{"compound": "corundum-type indium sesquioxide", "system": "uniaxially strained by +1.5% along [11-20]", "method": "PBEsol", "lattice constant a [Å]": 5.515, "lattice constant c [Å]": 14.48, "density [g/cm³]": 7.179, "mean distance to the nearest neighbour [Å]": 2.133, "shortest distance from O to its first shell of neighbours [Å]": 2.133, "longest distance from O to its first shell of neighbours [Å]": 2.274, "lab value": "unstrained In2O3 (corundum type, R-3c): a = 5.49, c = 14.52 Å; unstrained In2O3 (rhombohedral, R-3c): density = 7.31 g/cm³"}
{"compound": "LiLaMn2F8", "space_group": "I422", "method": "PBE+U", "lattice constant a [Å]": 5.428, "lattice constant c [Å]": 10.94}